{"formula": "ScGe2SbTe5", "sg": "P3m1, no. 156", "case": "uniaxial strain ε = -0.5% along [11-20]", "xc": "rev-vdW-DF2", "hole eff. mass (directional harmonic avg.) [mₑ]": 0.128, "elastic strain energy [meV per atom]": 0.157, "uniaxial stress (+ tensile, − compressive) [GPa]": -0.314}
{"formula": "AlBN2", "sg": "P-6m2, no. 187", "xc": "PBE+D3(BJ)", "remark": "without LO-TO splitting", "highest Γ-point phonon frequency [1/cm]": 1231}
{"formula": "InAlO3", "sg": "P6_3/mmc, no. 194", "case": "(0001) in-plane biaxial strain of +1%", "xc": "PET-MAD-S 1.6 (machine-learned potential)", "elastic strain energy [meV per atom]": 2.314, "direction-averaged in-plane stress σ_ip (positive for tension) [GPa]": 3.346}
{"formula": "ordered Sn0.5Ge0.5O2", "sg": "Pmn2_1, no. 31", "case": "uniaxial strain ε = +3% along [100]", "xc": "MACE-MPA-0+D3(BJ) (machine-learned potential)", "cell volume per atom [Å^3/atom]": 11.1}
{"formula": "Ti3MoSi8", "sg": "C222, no. 21", "case": "(001) in-plane biaxial strain of +0.5%", "xc": "DFT-PBEsol", "longest Si bond length in the first coordination shell [Å]": 3.197, "strain perpendicular to the (001) plane [%]": -0.169}
{"formula": "AgAl3", "sg": "Pm-3m, no. 221", "xc": "DFT-PBEsol", "wavenumber of the lowest-lying optical phonon at the Brillouin zone centre (negative if imaginary) [1/cm]": 96.82}
{"formula": "Ba2SrTi3O9", "sg": "Cmmm, no. 65", "case": "uniaxial strain ε = +2.4% along [100]", "xc": "MACE-MPA-0 (machine-learned potential)", "cell volume per atom [Å^3/atom]": 13.0}
{"formula": "Ge2Si", "sg": "C2/m, no. 12", "case": "(001) in-plane biaxial strain of +0.5%", "xc": "GW (G0W0@PBEsol)", "calculated direct gap E_g,dir [eV]": 1.464}
{"formula": "GaNbO4", "sg": "P-4m2", "xc": "DFT (LDA)", "remark": "doubtful", "electron band mass [mₑ]": 0.69}
{"formula": "ordered In0.25Ga0.75Te", "sg": "P3m1, no. 156", "xc": "DFT (LDA)", "formation energy [eV per atom]": -0.29}
{"formula": "KBa3V4O12", "sg": "Pmmm, no. 47", "xc": "DFT-r2SCAN", "calculated band gap on the k-point mesh, which may exceed the true gap (0 if below 0.1 eV) [eV]": 0.00}
{"formula": "K3ZnH5", "sg": "I4/mcm, no. 140", "case": "(001) in-plane biaxial strain of -1.5%", "xc": "PET-MAD-S 1.6 (machine-learned potential)", "elastic strain energy [meV per atom]": 0.844, "direction-averaged in-plane stress σ_ip (positive for tension) [GPa]": -0.541}
{"formula": "chernovite (yttrium orthoarsenate)", "case": "uniaxial strain ε = -0.8% along [100]", "xc": "DFT-PBE", "static relative permittivity": 10.4}
{"formula": "ordered AgAl0.5Ga0.5S2", "sg": "I-4, no. 82", "xc": "PET-OMAD-S+D3(BJ) (machine-learned potential)", "remark": "without LO-TO splitting", "highest Γ-point phonon frequency [1/cm]": 441}
{"formula": "ordered Sn0.5Ge0.5Se", "sg": "Pmn2_1, no. 31", "case": "(010) in-plane biaxial strain of +3.6%", "xc": "DFT (LDA)", "cell volume per atom [Å^3/atom]": 24.9}
{"formula": "Co2PtNiSi4", "sg": "Pm", "xc": "DFT-PBE", "electronic DOS in a window of about ±0.2 eV centered on the Fermi energy [states/eV per atom]": 0.314}